PET-MAD-S 1.6 (machine-learned potential) predicts that MgLaPd (P6̄2m) has an enthalpy of formation of -0.7 eV/atom. SevenNet-0 (machine-learned potential) gives Bi₂SeO₆ (Ccce) an enthalpy of formation of -1.1 eV/atom. MS-B86bl predicts that CuBiSe₂ (Pnma) (remark: doubtful: it includes the strain energy of another functional's geometry) has an enthalpy of formation of -0.2 eV/atom. Experimentally, CuBiSe2 (phase not stated) has a formation enthalpy of -105.9 kJ/mol (298 K, EMF). GAM predicts that ScAsO4 (Cmcm) has an enthalpy of formation of -2.0 eV/atom. DFT-r2SCAN predicts that LaBiO₄ (C2/c) has an enthalpy of formation of -2.2 eV/atom. DFT-PBEsol predicts that YScPt (P6̄2m) has an enthalpy of formation of -0.9 eV/atom. DFT-HSE06 predicts that YSeO₃F (P2₁/m) has an enthalpy of formation of -2.5 eV/atom. DFT-HSE06 gives InAlPAs (Pmm2) an enthalpy of formation of -0.5 eV/atom. MS1 predicts that K₂HgSnSe₄ (I4̄2m) (remark: doubtful: it includes the strain energy of another functional's geometry) has an enthalpy of formation of -0.8 eV/atom. DFT-PBEsol gives perovskite neodymium scandium oxide an enthalpy of formation of -3.5 eV/atom. PBEsol+D3 gives Ga₂AlInSe₆ (Cm) (remark: doubtful: it includes the strain energy of another functional's geometry) an enthalpy of formation of -0.6 eV/atom. mBEEF gives LaRhAsO (P4/nmm) (remark: doubtful: it includes the strain energy of another functional's geometry) an enthalpy of formation of -2.2 eV/atom. DFT-r2SCAN gives In₄Ga₄Al₄P₁₁N (Fmm2) an enthalpy of formation of -0.5 eV/atom. PET-OMAD-S (machine-learned potential) predicts that Ba₃Zn₂P₄ (C2/m) has an enthalpy of formation of -0.9 eV/atom. MS2 predicts that Sb₄SiS₈ (F4̄3m) has an enthalpy of formation of -0.3 eV/atom. DFT-r2SCAN predicts that ZnNbF₆ (R3̄) has an enthalpy of formation of -2.9 eV/atom.